Simulation summary

When tetragonal Ba8As5H (#82) is calculated with diffusion Monte Carlo on cohesion (with LDA's fixed nodes, against r2SCAN), the cohesive energy correction ΔE_coh from diffusion quantum Monte Carlo is -0.15 eV atom⁻¹. When orthorhombic Al5Sb3Te3 (#25) is calculated with derived from r2SCAN and from the RPA on the volume (on r2SCAN's orbitals), the relative shrinkage in the random-phase approximation (RPA) is 1.4 %. When a (111)-oriented surface of monoclinic V8MoCr2 (#12) is calculated with DFT-r2SCAN, the E_vac − EF is 4.08 eV. We ran r2SCAN+D4 on trigonal Bi3SeS2 (#164) and found that its magnetization M is 0.00 μB/atom. We ran PBEsol+DMFT at 600 K on tetragonal CrTiSbO6 (#102) and found that its percentage of magnetic-ion-derived states at the poorer edge of the DMFT gap Eg, reported as 0 if Eg is zero or set by a wide band is 9 %. We ran r2SCAN+rVV10 on the (102) surface of Al2SiTe (I-42d) and found that its γ_surf is 0.88 J m⁻². When a (101)-oriented surface of monoclinic LiAgF4 (#15) is calculated with DFT-r2SCAN, the γ_surf is 0.38 J m⁻². When a (103)-oriented surface of tetragonal La8Ge5Se (#82) is calculated with DFT-r2SCAN, the γ_surf is 0.94 J m⁻². We ran r2SCAN+rVV10 on a (001)-oriented surface of tetragonal NaAcS2 (#141) and found that its E_vac − E_VBM is 4.67 eV. We ran r2SCAN+rVV10 on the (110) surface of Al2VO5 (Cmcm) and found that its γ_surf is 1.33 J m⁻². When a (101)-oriented surface of tetragonal Si2BP (#122) is calculated with r2SCAN+rVV10 (remark: may be polar), the γ_surf is 1.91 J m⁻². We ran r2SCAN+rVV10 on hexagonal CaAgBi (#186) (remark: without spin-orbit coupling) and found that its computed bandgap energy is 0.09 eV.